First-principles data

| compound | space group | system | theory | remark | result |
|---|---|---|---|---|---|
| Mg2Sc2Zr | I4/mmm, no. 139 | (001) facet, 11.0-Å-thick slab | r²SCAN | - | mean distance to the closest neighbouring atom 3.186 Å; extent of the slab's atomic coordinates along the surface normal 8.792 Å; shortest interatomic distance d_min 3.184 Å |
| TlCdInBr6 | P312 | (11-20) surface, 10.5 Å film | HSE | - | calculated direct gap E_g,dir 3.977 eV |
| Ta3WMo2 | P4/mmm | - | HSE | doubtful: it includes the strain energy of another functional's geometry | E_f -0.17 eV atom⁻¹ |
| BaCu2SnS4 | P3121, no. 152 | bromine substituting for sulfur (site 1 of 2), 1 in every 12 substituted | r2SCAN+D3(BJ) | - | ΔE_sub 0.50 eV |
| CuIn2S2Se2 | C2, no. 5 | neutral selenium antisite on the copper site, 35 atoms/cell | r²SCAN | - | DOS within ~0.4 eV of E_F 0.504 states/eV per atom |
| ordered TiPtGe0.25Si0.75 | I-42m, no. 121 | lead substituting for silicon (site 2 of 2), 1 in every 6 substituted | GGA-PBEsol | - | ΔE_sub 1.78 eV |
| ordered Cd0.25Hg0.75Te | Pmn21, no. 31 | - | PET-MAD-S 1.6 (machine-learned potential) | - | E_f -0.30 eV atom⁻¹ |
| SrZn3 | R-3m, no. 166 | - | GGA-PBEsol | - | c13 15.93 GPa; c33 75.51 GPa; c44 12.49 GPa; polycrystalline Poisson's ratio ν (Hill average) 0.281; v_L (polycrystal) 3.858 km/s; isotropic aggregate V_S 2.128 km/s |
| CdMnBr4 | R-3m, no. 166 | gallium substituting for manganese, 1 in every 4 substituted | BEEF-vdW | doubtful: the moment doesn't fit the electron count, so bands are partly filled on this k-mesh | cell spin magnetic moment 14.23 μB; highest spin magnetic moment among all atomic sites 4.462 μB |
| Co3Ga2 | P4/mmm | - | GGA-PBEsol | - | unit-cell parameter a 2.802 Å; cell parameter along the c axis 14.38 Å; mass density 9.300 g/cm³; mean distance to the closest neighbouring atom 2.441 Å; shortest interatomic distance d_min 2.418 Å |
| ordered TiTaGe1.5Si2.5 | C2, no. 5 | neutral titanium monovacancy (next to 4 Ge, 6 Si and 4 Ta), 24 atoms/cell | r²SCAN | - | DOS within ~0.4 eV of E_F 0.288 states/eV per atom |
| Pd2AgZn6 | P-62m, no. 189 | (10-10) facet, 19.2-Å-thick slab | HISS | - | E_vac − E_F 4.65 eV |